First-principles data

According to WC, NbCoPd in Imm2 has a mean density of states in a window of roughly ±0.2 eV centred on EF of 0.724 states/eV per atom and an average band velocity magnitude at EF of 2.934 10⁵ m/s.
According to hybrid DFT (HSE06), ScPt5Al2 in I4/mmm has a mean density of states in a window of roughly ±0.2 eV centred on EF of 0.148 states/eV per atom, a G_Hill of 94.02 GPa, a Hill-averaged Young's modulus of 245.2 GPa, a C11 of 305.0 GPa, a C12 of 163.2 GPa and a C13 of 161.8 GPa.
At the HSE12s level, AgNi7 in P4/mmm (at the lattice parameters of AgCu7) shows a mean density of states in a window of roughly ±0.2 eV centred on EF of 0.383 states/eV per atom, a spin polarisation of the electronic states near the Fermi level of -43.90 % and a maximum local spin moment of 1.210 μ_B.
At the DFT (LDA) level, Sc2SiAl in Pmma (at the lattice parameters of Sc2GaAl) shows a mean density of states in a window of roughly ±0.2 eV centred on EF of 0.849 states/eV per atom.
According to TM, WPd3 in I4/mmm (+2% [110] uniaxial strain) has a mean density of states in a window of roughly ±0.2 eV centred on EF of 0.682 states/eV per atom, an average band velocity magnitude at EF of 3.784 10⁵ m/s, a strain energy of 5.127 meV/atom and a stress along the uniaxial loading direction (positive for tension) of 5.407 GPa.
At the r2SCAN+SOC level, Hf2MoAg in P4/mmm shows a mean density of states in a window of roughly ±0.2 eV centred on EF of 0.751 states/eV per atom and an average band velocity magnitude at EF of 4.097 10⁵ m/s.
At the hybrid DFT (HSE06) level, VTa3 in P4/mmm (at the lattice parameters of VW3) shows a mean density of states in a window of roughly ±0.2 eV centred on EF of 1.099 states/eV per atom and an average band velocity magnitude at EF of 5.931 10⁵ m/s.
According to optPBE-vdW, Nb2NiSi2 in Immm has a mean density of states in a window of roughly ±0.2 eV centred on EF of 0.308 states/eV per atom.
At the DFT (r2SCAN) level, HfAl2Mn3 in P4/mmm shows a mean density of states in a window of roughly ±0.2 eV centred on EF of 0.620 states/eV per atom, a spin polarisation of the electronic states near the Fermi level of -31.94 % and a maximum local spin moment of 3.466 μ_B.
According to rev-vdW-DF2, VW2 in I4/mmm (shear strain of +3% between the [001] and [110] directions) has a mean density of states in a window of roughly ±0.2 eV centred on EF of 0.460 states/eV per atom, an average band velocity magnitude at EF of 6.787 10⁵ m/s, a strain energy of 4.359 meV/atom and a shear stress σs of 3.005 GPa.
At the HISS level, Cd3SnS4 in P4/mmm shows a mean density of states in a window of roughly ±0.2 eV centred on EF of 0.060 states/eV per atom.
At the DFT-PBEsol level, ZrGa2In in P4/mmm shows a mean density of states in a window of roughly ±0.2 eV centred on EF of 0.469 states/eV per atom, an intraband plasma frequency ωp (isotropic average) of 6.741 eV, an unscreened plasma energy in the basal plane of 6.824 eV, an intraband plasma frequency ωp (E ∥ c) of 6.572 eV, a directionally averaged resistivity–mean free path product of 10.01 10⁻¹⁶ Ω m² and a resistivity–mean free path product in the basal plane of 9.668 10⁻¹⁶ Ω m².
At the optB88-vdW level, Lu4N3 in I4/mmm shows a mean density of states in a window of roughly ±0.2 eV centred on EF of 0.283 states/eV per atom.
According to DFT (r2SCAN), W5Mo in P4/mmm has a mean density of states in a window of roughly ±0.2 eV centred on EF of 0.439 states/eV per atom, an intraband plasma frequency ωp (isotropic average) of 7.316 eV, an unscreened plasma energy in the basal plane of 7.324 eV, an intraband plasma frequency ωp (E ∥ c) of 7.300 eV, a directionally averaged resistivity–mean free path product of 8.838 10⁻¹⁶ Ω m² and a resistivity–mean free path product in the basal plane of 8.870 10⁻¹⁶ Ω m².
According to DFT (r2SCAN), Ru2ZnAl3 in Cmmm has a mean density of states in a window of roughly ±0.2 eV centred on EF of 0.340 states/eV per atom, an intraband plasma frequency ωp (isotropic average) of 4.645 eV and a directionally averaged resistivity–mean free path product of 14.04 10⁻¹⁶ Ω m².
At the r2SCAN+SOC level, InGaSbN in P4/nmm shows a mean density of states in a window of roughly ±0.2 eV centred on EF of 0.223 states/eV per atom.
At the optB88-vdW level, GeS2 in P63/mmc shows a mean density of states in a window of roughly ±0.2 eV centred on EF of 0.458 states/eV per atom.
At the vdW-DF level, HfTaNbC3 in P3m1 shows a mean density of states in a window of roughly ±0.2 eV centred on EF of 0.286 states/eV per atom.
At the DFT-PBEsol level, Ti4ZnC2S in P-6m2 (at the lattice parameters of V4ZnC2S) shows a mean density of states in a window of roughly ±0.2 eV centred on EF of 0.538 states/eV per atom.
At the DFT-PBEsol level, CaZnIn in I4/mmm shows a mean density of states in a window of roughly ±0.2 eV centred on EF of 0.478 states/eV per atom, a G_Hill of 25.40 GPa, a Hill-averaged Young's modulus of 63.45 GPa, a C11 of 79.42 GPa, a C12 of 13.08 GPa and a C13 of 30.82 GPa.
At the DFT (r2SCAN) level, HfZr2N in C2 (+1% uniaxial strain along [100], other dimensions held) shows a mean density of states in a window of roughly ±0.2 eV centred on EF of 0.447 states/eV per atom, a strain energy of 1.377 meV/atom and a stress along the uniaxial loading direction (positive for tension) of 2.387 GPa.
According to DFT (r2SCAN), Y2Pd2Ge in Immm has a mean density of states in a window of roughly ±0.2 eV centred on EF of 0.549 states/eV per atom, an intraband plasma frequency ωp (isotropic average) of 3.473 eV and a directionally averaged resistivity–mean free path product of 19.31 10⁻¹⁶ Ω m².
At the DFT-PBEsol level, CaCoMnGe2 in I-4m2 shows a mean density of states in a window of roughly ±0.2 eV centred on EF of 0.506 states/eV per atom, a spin polarisation of the electronic states near the Fermi level of -21.10 % and a maximum local spin moment of 2.394 μ_B.
At the DFT (r2SCAN) level, TiMoGe in I4/mmm shows a mean density of states in a window of roughly ±0.2 eV centred on EF of 0.617 states/eV per atom, an intraband plasma frequency ωp (isotropic average) of 4.245 eV, an unscreened plasma energy in the basal plane of 4.233 eV, an intraband plasma frequency ωp (E ∥ c) of 4.268 eV, a directionally averaged resistivity–mean free path product of 12.77 10⁻¹⁶ Ω m² and a resistivity–mean free path product in the basal plane of 12.91 10⁻¹⁶ Ω m².
According to optPBE-vdW, TiTaNi2Al4 in Pmm2 (-3% [001] uniaxial strain) has a mean density of states in a window of roughly ±0.2 eV centred on EF of 0.833 states/eV per atom, a strain energy of 7.565 meV/atom and a stress along the uniaxial loading direction (positive for tension) of -4.889 GPa.
At the hybrid DFT (HSE06) level, Zn4GaSi in Pmmm shows a mean density of states in a window of roughly ±0.2 eV centred on EF of 0.271 states/eV per atom.
At the rVV10 level, ZrVNb2N4 in P3m1 shows a mean density of states in a window of roughly ±0.2 eV centred on EF of 0.301 states/eV per atom.
According to WC, BaLa2Zn2 in Cmmm has a mean density of states in a window of roughly ±0.2 eV centred on EF of 1.477 states/eV per atom.
According to DFT (r2SCAN), NbNiSi in I4/mmm has a mean density of states in a window of roughly ±0.2 eV centred on EF of 0.647 states/eV per atom, an intraband plasma frequency ωp (isotropic average) of 3.410 eV, an unscreened plasma energy in the basal plane of 3.086 eV, an intraband plasma frequency ωp (E ∥ c) of 3.979 eV, a directionally averaged resistivity–mean free path product of 14.58 10⁻¹⁶ Ω m² and a resistivity–mean free path product in the basal plane of 18.23 10⁻¹⁶ Ω m².
According to DFT (r2SCAN), Hf2NbC3 in P-3m1 (+0.8% uniaxial strain along [0001]) has a mean density of states in a window of roughly ±0.2 eV centred on EF of 0.247 states/eV per atom, a strain energy of 1.234 meV/atom and a stress along the uniaxial loading direction (positive for tension) of 3.875 GPa.
According to PBEsol+SOC, ErCu4Zn in F-43m (at the lattice parameters of ScCu4Zn) has a mean density of states in a window of roughly ±0.2 eV centred on EF of 1.285 states/eV per atom, a maximum local spin moment of 2.417 μ_B and a max. abs. orbital moment on a single atom of 3.331 μ_B.
According to rev-vdW-DF2, HfPt2Ni in I4/mmm has a mean density of states in a window of roughly ±0.2 eV centred on EF of 0.544 states/eV per atom and an average band velocity magnitude at EF of 3.570 10⁵ m/s.